Pd3BaF9 (space group #20) by r2SCAN meta-GGA -> average Bader charge of Ba 1.77 e, average Bader charge of Pd 1.34 e, average Bader charge of F -0.64 e
LaAgCd (space group P-6m2) by r2SCAN meta-GGA -> zz component of the La electric-field-gradient tensor in its principal axis system 11.1 ×10²¹ V/m², asymmetry parameter of the electric field gradient at La 0.00, absolute value of eQV_zz/h at the lanthanum nucleus 55.5 MHz, La NQR frequency ν_NQR (highest line) 11.9 MHz, zz component of the Ag electric-field-gradient tensor in its principal axis system 13.7 ×10²¹ V/m², asymmetry parameter of the electric field gradient at Ag 0.00
MnSb4S7 (space group #12) by r²SCAN+rVV10 -> modulus of rigidity 20.1 GPa, elastic modulus 50.4 GPa, ν 0.25, D_calc 4.49 g cm⁻³, modulus of hydrostatic compression 29.5 GPa, universal anisotropy factor AU 2.1
ScZr4N (space group C2/c) by r2SCAN meta-GGA -> ωp 2.00 eV, rms electron group velocity at EF 1.74 ×10⁵ m/s, product of resistivity and mean free path 23.7 ×10⁻¹⁶ Ω m², minimum unscreened plasma frequency 1.67 eV, ωp,max 2.33 eV, figure of merit ρλ along the optimal transport axis 18.5 ×10⁻¹⁶ Ω m²
Sn5Co2 (space group #15) by r2SCAN meta-GGA -> N(EF) 0.51 per eV per atom
Mn4La2Ba2O11 (space group #65) by HSE06 hybrid DFT -> magnitude of the largest Mn magnetic moment within atomic spheres 3.29 μ_B
Bi2Au3Sb2 (space group #12) by r²SCAN+rVV10 -> mean atoms-in-molecules (AIM) basin volume for Au 24.0 Å³, mean atoms-in-molecules (AIM) basin volume for Bi 27.4 Å³, mean atoms-in-molecules (AIM) basin volume for Sb 26.9 Å³
KNa2FeO3 (space group Pnma) by r²SCAN+U -> b-axis electron effective mass 0.67 m₀, effective mass of electrons along the crystallographic c axis 0.86 m₀, me* along a 0.88 m₀
Cs2UBr5F (space group Cm) by r²SCAN+U -> electron band mass 17.00 m₀
Sn2Sb2Te5 (space group P-3m1) by r²SCAN+rVV10 -> bulk modulus divided by modulus of rigidity 1.50, longitudinal wave velocity 3.25 km s⁻¹, transverse wave speed cT 1.93 km s⁻¹, mean sound speed 2.14 km s⁻¹, Debye temperature 200 K, minimum lattice thermal conductivity 0.39 W/(m K)
Zn2AgPt2 (space group #127) by r2SCAN meta-GGA -> N(EF) 0.25 per eV per atom
C14H12O6S3 (space group #15) by r²SCAN+rVV10 shifted to the HSE06 gap -> principal refractive index at 589 nm (37° from a) 1.60, nb(589 nm) 1.99, refractive index (589 nm, 51° from c) 2.56